Computed values

* amorphous InGaZnO4 (cooled at 3 K/ps), Ga atom (bonded to 4 O; to 5 O without the defect; 2.27 Å from the defect) at an O vacancy holding one H (charge -1; as H on metal; the missing O was bonded to 2 Ga and 2 Zn; nearest metals Zn at 1.3 Å, Zn at 1.6 Å, Ga at 2.3 Å, In at 2.8 Å and Ga at 3.2 Å): r²SCAN (remark: not checked against measurements; a learned potential made the glass; it may ionize in a larger cell; metals trap two of the electrons, and in HSE06 such forms are almost never as stable as charge +1; without the cell's charged background, about 0.2 eV higher per unit of positive charge; with the core hole its sign may differ) initial-state Ga 1s binding-energy shift (relative to its element's mean in the defect-free film) 0.15 eV, initial-state Ga 1s binding-energy shift (relative to the same atom without the defect) 0.18 eV